Ag3Al (space group Imm2) | r2SCAN | absorption cross section per unit volume of a small sphere in water from 400 to 700 nm: 20 μm²/μm³ | absorption cross section per unit volume of a small sphere in water from 700 to 1350 nm: 3.3 μm²/μm³
Ga$_{2}$LaNiRh (space group P4/nmm) | r2SCAN | absorption cross section per unit volume of a small sphere in water from 400 to 700 nm: 20 μm²/μm³ | absorption cross section per unit volume of a small sphere in water from 700 to 1350 nm: 5.7 μm²/μm³
AuIr$_{2}$Y$_{5}$ (space group I4/mcm) | r2SCAN | absorption cross section per unit volume of a small sphere in water from 400 to 700 nm: 19 μm²/μm³ | absorption cross section per unit volume of a small sphere in water from 700 to 1350 nm: 4.9 μm²/μm³
Ru$_{3}$W (space group I4/mmm) | r2SCAN | absorption cross section per unit volume of a small sphere in water from 400 to 700 nm: 8.5 μm²/μm³ | absorption cross section per unit volume of a small sphere in water from 700 to 1350 nm: 2.3 μm²/μm³
Ca2Ni6P3 (space group P-62m) | r2SCAN | absorption cross section per unit volume of a small sphere in water from 400 to 700 nm: 22 μm²/μm³ | absorption cross section per unit volume of a small sphere in water from 700 to 1350 nm: 4.7 μm²/μm³
Ca$_{3}$Ga$_{9}$Rh$_{2}$ (space group Immm) | r2SCAN | absorption cross section per unit volume of a small sphere in water from 400 to 700 nm: 15 μm²/μm³ | absorption cross section per unit volume of a small sphere in water from 700 to 1350 nm: 5.0 μm²/μm³
TbRe2SiC (space group Cmcm) | r2SCAN | absorption cross section per unit volume of a small sphere in water from 400 to 700 nm: 16 μm²/μm³ | absorption cross section per unit volume of a small sphere in water from 700 to 1350 nm: 4.9 μm²/μm³
Ba$_{3}$O$_{6}$Zr$_{2}$ (space group I4/mmm) | r2SCAN | absorption cross section per unit volume of a small sphere in water from 400 to 700 nm: 5.2 μm²/μm³ | absorption cross section per unit volume of a small sphere in water from 700 to 1350 nm: 11 μm²/μm³
AlGa$_{2}$Sr$_{2}$ (space group C2/m) | r2SCAN | absorption cross section per unit volume of a small sphere in water from 400 to 700 nm: 21 μm²/μm³ | absorption cross section per unit volume of a small sphere in water from 700 to 1350 nm: 6.6 μm²/μm³
RuPt (space group Pmmn) | r2SCAN | absorption cross section per unit volume of a small sphere in water from 400 to 700 nm: 6.2 μm²/μm³ | absorption cross section per unit volume of a small sphere in water from 700 to 1350 nm: 1.3 μm²/μm³
As$_{3}$S$_{2}$SnY$_{6}$ (space group C2/m) | r2SCAN | absorption cross section per unit volume of a small sphere in water from 400 to 700 nm: 13 μm²/μm³ | absorption cross section per unit volume of a small sphere in water from 700 to 1350 nm: 10 μm²/μm³
OsV$_{2}$W (space group Fm-3m) | r2SCAN | absorption cross section per unit volume of a small sphere in water from 400 to 700 nm: 8.8 μm²/μm³ | absorption cross section per unit volume of a small sphere in water from 700 to 1350 nm: 3.9 μm²/μm³